DFT results

Calculations on a Ga vacancy with added 3 H near the interface of Si3N4 on the polar faces of Al0.25Ga0.75N (within Al0.25Ga0.75N at 3.2 Å from interface 1, formed by Si3N4 and the metal-polar (0001) surface of Al0.25Ga0.75N) with DFT-r2SCAN (remark: one site in one model; this method missed its lab check) yield a N–H interatomic distance, q = 0 of 1.027 angstrom, a harmonic N-H stretch wavenumber, charge state 0 of 3337 cm^-1, an anharmonic N-H stretch LVM frequency, charge state 0 of 3172 cm^-1, a harmonic N–²H stretching frequency, charge state 0 of 2438 cm^-1 and an anharmonic N-D stretch wavenumber at charge state 0 of 2350 cm^-1.

With DFT-r2SCAN, we obtain for a V_N–H pair near the Si3N4/GaN heterointerface on the polar faces (amorphous Si3N4 on GaN(0001) (Ga face), interface no. 1, 1.2 Å from the interface into the Si3N4) (remark: one site in one model; the passivant doesn't stay bonded at the defect; this method missed its lab check) a N–H interatomic distance, q = +2 of 1.048 angstrom, a harmonic N-H stretch wavenumber, charge state +2 of 2932 cm^-1, an anharmonic N-H stretch LVM frequency, charge state +2 of 2615 cm^-1, a harmonic N–²H stretching frequency, charge state +2 of 2142 cm^-1 and an anharmonic N-D stretch wavenumber at charge state +2 of 1977 cm^-1.